DFT results

We ran SCAN on SrGeTeS₆ (P3̄1m, no. 162) (remark: doubtful: it includes the strain energy of another functional's geometry) and found that its energy relative to the P312 ordering is 77.90 meV atom⁻¹.

When Ti₃SiC₄ (P4̄3m, no. 215) is calculated with r2SCAN, the V/N is 12.5 Å3/atom.

We ran r2SCAN on SnTl₂Cl₆ (Fm3̄m, no. 225) (remark: without LO-TO splitting) and found that its highest-frequency Γ mode without LO–TO splitting is 313 cm⁻¹.

When Li12Mn4SO11 (Amm2) (+3% biaxial strain in the (010) plane) is calculated with r2SCAN (remark: not the ground state), the net magnetization is 0.57 μB per atom.

We ran rVV10 on RuTiBa₂O₆ (P4/mmm, no. 123) and found that its ΘD (elastic) is 532.9 K.

We ran PET-OMat-S (machine-learned potential) on ordered Ga₀.₅Al₀.₅Bi (R3m, no. 160) and found that its K0 is 36 GPa.

When Al₃Y₂BN₆ (Cm, no. 8) is calculated with PBEsol, the V/N is 11.6 Å3/atom.

When ZrTi3Si4 (Pm) (+1% biaxial strain in the (001) plane) is calculated with r2SCAN, the DOS near EF (about ±0.2 eV) is 0.282 states/eV per atom, the E_strained − E_unstrained is 2.507 meV atom⁻¹ and the mean in-plane stress σ∥ (positive = tensile) is 2.815 GPa.

When ordered Sn₀.₂Ge₀.₂Si₀.₆ (Cm, no. 8) is calculated with PBEsol (remark: doubtful: the gap is so narrow that the bands may be inverted), the electron effective mass m* is 0.24 mₑ.

When BiScO₃ (R3c, no. 161) is calculated with MACE-MPA-0+D3(BJ) (machine-learned potential), the lowest Γ-point phonon frequency excluding acoustic modes (imaginary reported as negative) is 77.79 cm⁻¹.

When ordered Al₀.₂₅In₀.₅Ga₀.₂₅As (P4̄2m, no. 111) (uniaxial strain ε = +1.6% along [001]) is calculated with HSE06@PBE, the calculated bandgap energy is 0.90 eV.

When a sheet of ReMoO6 is calculated with PBE (remark: doubtful), the E_vac − EF is 6.04 eV.